YFeB (P4/nmm) was studied in rMS-RPBEl (remark: doubtful), where its V/N equals 16.0 A^3/atom.